Computed values

| compound | symmetry | case | functional | result | observed |
|---|---|---|---|---|---|
| intermetallic MgZr3 | Pm-3m | - | HSE06 | computed VBM–CBM gap 0.00 eV | - |
| CuGa3As2Se2 | P-4m2 | - | HSE06 | computed VBM–CBM gap 1.04 eV | - |
| In5As3Se3 | Cm | - | r2SCAN | E_f -0.52 eV atom⁻¹ | - |
| Ag8GeAs7Se16 | P-1 | - | r²SCANh | atomic volume 22.1 A^3/atom | - |
| HfZr3C2 | R-3m | - | r2SCAN | E_f -0.75 eV atom⁻¹ | - |
| ordered Mg0.5Hg0.25Cd0.25S | I-42m | - | r2SCAN | atomic volume 24.1 A^3/atom | - |
| intermetallic MnFeCo6 | Amm2 | - | r²SCAN+rVV10 | atomic volume 11.2 A^3/atom | - |
| chalcopyrite CdGeP2 | I-42d | treated as non-magnetic | r²SCANh | computed VBM–CBM gap 1.79 eV | CdGeP2 (I-42d): band gap = 1.8 eV |